Computed values

Compound & Symmetry & Case & Method & Remark & Result \\
\hline
beta-Si₃N₄ (0001) with 6.0 OH and 6.0 NH groups per nm² & - & bis(ethylcyclopentadienyl)ruthenium adsorbed on a full inhibitor layer of bis(dimethylamino)dimethylsilane (bound by SiMe2(NMe2)2 + H* → SiC4H12N* + C2H7N; 2.0 per nm²), 1.50 nm² cell, gas at 10 Pa & transition-state theory on rev-vdW-DF2//r2SCAN+rVV10 & not checked against measurements; the slab has a lower form; with estimated vibrations & log10(equilibrium coverage) of the molecularly adsorbed species at 250 °C, as a fraction of sites and with reactions neglected -10.0 \\
a-InGaZnO₄ at a low density of 5.53 g/cm³ & - & In atom (neighbours O at 2.08, 2.13, 2.13, 2.22 and 2.39 Å; nearest metal Zn at 3.13 Å; 2.81 Å from the defect) at an O vacancy holding one H (charge 0; as H on metal; the missing O was bonded to 3 In and 1 Ga; nearest metals In at 1.9 Å, Zn at 2.1 Å, In at 2.3 Å, Ga at 3.0 Å and Ga at 3.5 Å) & LAK on r2SCAN geometries & not checked against measurements; a learned potential made the glass; the isotropic part lacks core polarization; this form is never the stable one in HSE06 & Fermi contact term for ¹¹⁵In 271 MHz; smallest-magnitude principal value of the ¹¹⁵In hyperfine tensor 265 MHz; ¹¹⁵In hyperfine interaction along the principal axis of second-strongest coupling 265 MHz; largest-magnitude principal value of the ¹¹⁵In hyperfine tensor 284 MHz \\
the reaction SiFI3* → SiI3* + F* on Si-terminated Mo3Si(110) & - & - & RPBE//rev-vdW-DF2 & - & forward activation barrier from the adsorbed reactant 1.48 eV; transition-state energy referenced to the vapour-phase reactant 0.69 eV \\
Ag & Fm-3m & free-standing 0.73 nm thick (110) film, 5 atomic layers, 300 K, current along [1-10] & PBEsol + non-self-consistent spin-orbit coupling on rescaled r2SCAN geometries & not checked against measurements & ballistic-limit G/W (chemical potential shift Δμ = -0.2 eV) 8.79 G₀/nm; ballistic-limit G/W (chemical potential shift Δμ = -0.1 eV) 8.93 G₀/nm; ballistic-limit G/W (chemical potential shift Δμ = +0.1 eV) 9.14 G₀/nm; ballistic-limit G/W (chemical potential shift Δμ = +0.2 eV) 8.97 G₀/nm \\
cubic indium arsenide & F4̄3m & tin substituting for indium (SnIn) & HSE06 + a hydrogenic model with r2SCAN's band mass & spin-orbit coupling matters here, and is left out; this method missed its lab check & donor level (1+/0) above Ev 0.43 eV; donor level (1+/0) below Ec 0.00 eV \\
Sn–CF₃ bond cleavage in gas-phase Sn(CF₃) & - & - & PBE0-D3(BJ)//ωB97X-D3(BJ) & not checked against measurements; an atom's spin-orbit lowering may be too small & bond dissociation energy at 0 K 2.19 eV \\
reaction cyclo[CH2CHCHCHCHCH]* → C6H6* + H* on Si-terminated C54-TiSi2(111) & - & - & RPBE//rev-vdW-DF2 & not checked against measurements & surface reaction energy ΔE, each adsorbate in its own cell -0.78 eV \\
porous OSG (SiCOH) with CH3/Si = 2/3 (Si₂₇C₁₈O₄₅H₅₄ cell) & - & one CO2 molecule, at one cell's lowest site, centred 2.71 Å from the nearest atom of the undisturbed glass, closest contact O to H 2.76 Å & r2SCAN+rVV10 & not checked against measurements; the glass is a bond-switching model & E_sol (vs. free gas, < 0 if bound) -0.45 eV; zero-point energy (ZPE) contribution to the energy of solution 0.02 eV \\
tetragonal titanium trialuminide & I4/mmm & hydrogen trapped by the titanium vacancy, H next to 1 Ti and 3 Al, including the vacancy's formation, H taken from H2 gas, removed Ti referred to the pure element & PBEsol on rescaled r2SCAN geometries & not checked against measurements; a site further from the vacancy may bind it more & heat of solution without zero-point correction 2.64 eV; ΔE_sol (with r2SCAN ZPE correction) 2.67 eV \\
the gas-phase dissociation GeHMeCl⁺ → GeMeCl + H⁺ & - & - & ωB97M-V//ωB97X-D3(BJ) & not checked against measurements & fragmentation energy at 0 K 7.85 eV \\
(110) surface of molybdenum with a 2×1 superstructure of oxygen in threefold hollows at half-monolayer coverage & - & surface Mo atom (bonded to O and 10 Mo, and to N of the adsorbate; 0.9 Å below the adsorbate-free surface's top heavy atom; one of 2 alike) beside reacted Hf(NMe2)4 (split into C6H18HfN3 (on Mo and O) and C2H6N (on Mo)), coverage 0.89 per nm² & r2SCAN ΔSCF on r2SCAN+rVV10 geometries & its lab check passed, but had no case like this; other products may be lower & Fermi-referenced Mo 3d5/2 XPS binding energy calibrated to a single measured peak 228.01 eV; XPS chemical shift of Mo 3d5/2 from the substrate component 0.12 eV; initial-state contribution to the Mo 3d5/2 core-level shift relative to the substrate peak 0.29 eV; relaxation contribution to the Mo 3d5/2 chemical shift with respect to the substrate peak -0.17 eV \\
As_Si at the (101) twin boundary of MnP-type NiSi & - & one solute atom per 1.01 nm² & PBEsol & not checked against measurements; the fracture surfaces are metastable & Rice-Wang change in cleavage work per impurity atom (negative when embrittling), impurity at its minimum-energy site on either cleaved surface -1.03 eV \\
CCCC(CF₂)O adspecies on the Al termination of CuAl₂(001) (theta phase) & - & - & rev-vdW-DF2 & - & net QTAIM charge on the adsorbate -3.46 e; ΔΦ_ads at an area of 1.46 nm² per adsorbate 0.58 eV; largest harmonic frequency of the adsorbed species 1686 1/cm \\
(2×1)-reconstructed Si(100) carrying one H on every dimer atom & - & etch step (*Si)2(*SiH)SnF + HF(g) + H2O(g) → (*Si)(*SiH)SnF2 + *SiH + H2O(g) (HF breaking the Sn-Si back bond, with H2O as the proton's relay; Sn in place of the reacting Si atom), 1.18 nm² cell & ωB97M-V//r2SCAN+rVV10 & not checked against measurements & ΔEco-ads of the two molecules prior to reaction (negative means binding) -1.07 eV; reaction energy from the separated reactants to the separated products -0.03 eV; reaction energy with products still adsorbed, relative to the separated reactants -0.58 eV; desorption energy of the product molecule 0.55 eV \\
the gas-phase dissociative ionization e⁻ + Si(nPr)F2 → Si(nPr)F⁺ + F + 2 e⁻ & - & - & B2GP-PLYP-D3(BJ)//ωB97X-D3(BJ) & not checked against measurements & thermodynamic threshold (T = 0 K) 13.44 eV \\
SiCl₄ over a complete fcc-hollow H adlayer on Co(0001) & - & coverage 1.19 per nm², intact & r2SCAN+rVV10 & not checked against measurements & adsorbate binding energy Eb (more negative = stronger binding) -0.42 eV \\
gas-phase dissociative ionization e⁻ + tmeda → (CH3)2NCH2CH2⁺ (rearranged) + NMe2 + 2 e⁻ & - & parent molecule: tetramethylethylenediamine & B2GP-PLYP-D3(BJ)//ωB97X-D3(BJ) & this method's mean absolute error is over its lab check's limit & thermodynamic threshold (T = 0 K) 7.83 eV \\
aqueous cleavage of the Sn-O bond of Sn(OH)3-OZn(OH)(H2O)2 (a cluster model of an oxide of In, Ga, Zn or Sn, such as IGZO or ITO) by HF2⁻ & - & 3 further explicit waters, etchant at 1 mol/L, a path on which the metal first binds the new group & r2SCAN-D4/SMD//B3LYP-D4 & this method missed its lab check; the metal has fewer neighbors than in many solids, so may react far more easily than its film; the metal may hold too few waters; ωB97M-V's barriers on metals are below measured ones; forms with a further bridge, which can be much lower, were left out & maximum Gibbs energy rise from the reactants or any on- or off-path minimum to a later transition state at 25 °C 65.0 kJ/mol; decadic logarithm of the Eyring–Polanyi rate per bond in s⁻¹ at 25 °C with etchant at 1 mol dm⁻³ 1.4 \\
the gas-phase dissociative electron attachment e⁻ + CCl2BrI → CCl2Br + I⁻ & - & - & r2SCAN-D4//ωB97X-D3(BJ) & not checked against measurements & thermodynamic threshold (T = 0 K) -1.58 eV \\
methylated amorphous SiO2 (a model of SiOCH), with 2.8 Si-CH3 and 1.4 OH per nm² & - & RuO4 adsorbed on a full inhibitor layer of bis(dimethylamino)dimethylsilane (bound by SiMe2(NMe2)2 + H* → SiC4H12N* + C2H7N; 0.7 per nm²), 1.45 nm² cell, gas at 10 Pa & transition-state theory on HSE06-D3(BJ)//r2SCAN+rVV10 & not checked against measurements; one patch of a glass that a learned potential made; the slab may have a lower form; with estimated vibrations & log10(equilibrium coverage) of the molecularly adsorbed species at 250 °C, as a fraction of sites and with reactions neglected -7.6 \\
a-InGaZnO (In:Ga:Zn = 2:1:3) & - & O atom (neighbours Zn at 1.85 Å (which has 3 O), Zn at 1.99 Å (4 O), In at 2.25 Å (6 O); 3.67 Å from the defect) at interstitial H (charge -1; as H on metal; nearest metals In at 1.8 Å, In at 2.5 Å, In at 2.9 Å, In at 3.2 Å and Zn at 3.3 Å) & HSE06 ΔSCF on r2SCAN geometries & not checked against measurements; a learned potential made the glass; usually not the lowest form at this charge; without the cell's charged background, about 0.2 eV higher per unit of positive charge & O 1s core-level binding energy shift relative to the O average in the defect-free film -0.38 eV \\
C–Ne pair (neutral atoms, isolated) & - & lowest electronic state found, relative to the separate atoms & scalar-relativistic CCSD(T) & not checked against measurements & pair potential V(r) at r = 1.3 Å 3.743 eV; pair potential V(r) at r = 1.4 Å 2.678 eV; pair potential V(r) at r = 1.5 Å 1.918 eV; pair potential V(r) at r = 1.6 Å 1.364 eV; pair potential V(r) at r = 1.8 Å 0.666 eV; pair potential V(r) at r = 2 Å 0.306 eV \\
pristine copper (111) substrate & - & B atom (bonded to 3 Br, and to 3 Cu of the surface) of intact adsorbed BBr3, coverage 1.14 per nm² & r2SCAN ΔSCF on r2SCAN+rVV10 geometries & its lab check passed, but had no case like this; at best metastable, as a reacted form is lower & Fermi-referenced B 1s XPS binding energy calibrated to a single measured peak 191.28 eV \\
2L HfSe₂ with antiparallel AbC-AcB stacking order & - & under a vertical pressure of 4 GPa, sites lettered from the bottom, anions in capitals & rev-vdW-DF2 & not checked against measurements & VBM relative to the vacuum level above -5.582 eV; conduction band minimum relative to the top vacuum level -5.159 eV \\